DFT results

CaMgS2O8 (space group P-3m1) by r²SCAN → calculated VBM–CBM gap 6.60 eV
rhombohedral CuGePTe (space group R3m) by SevenNet-0 (machine-learned potential) (remark: without LO-TO splitting) → highest optical phonon frequency at Γ 289 cm⁻¹
tetragonal aluminum monoxycarbide (Al2CO) (space group I-42d), +2% uniaxial strain along [100] by PBEsol → cell volume per atom 11.3 Å^3/atom
tetragonal Ti3NbC2N2 (space group P4mm) by RPA@r²SCAN → formation energy per atom -1.27 eV per atom
tetragonal AgGaSiSe4 (space group I-4), on the lattice of AgInSiSe4 by RS-DDH → calculated Eg (direct) 2.655 eV
tetragonal SnGe4C (space group I-4m2), at 3 GPa by PBEsol (remark: without LO-TO splitting) → highest optical phonon frequency at Γ 479 cm⁻¹
cubic MgScRh4 (space group F-43m), on the lattice of MgLaRh4 by r²SCAN → λe-ph 0.781, electron mean free path λ (300 K) 2.668 nm
monoclinic BaAg2GeS2Te2 (space group C2) by PBEsol → hole effective mass (harmonic mean over directions) 0.820 mₑ
trigonal BaZnAsH (space group P3m1) by RPA@r²SCAN → formation energy per atom -0.85 eV per atom
tetragonal SrIn2Se4 (space group I422) by r²SCAN → ρ_calc 5.063 g/cm³, average nearest-neighbor distance ⟨dNN⟩ 2.713 Å, lattice constant a 7.866 Å, c-axis lattice parameter 6.712 Å, mean Sr-site bond distance (CN = 8) 3.341 Å
BaSrLa2Au8 (space group Immm) by vdW-DF3-opt2 → calculated VBM–CBM gap 0.00 eV
orthorhombic Zr2AgIn (space group Pmm2) by HSE06 → calculated VBM–CBM gap 0.00 eV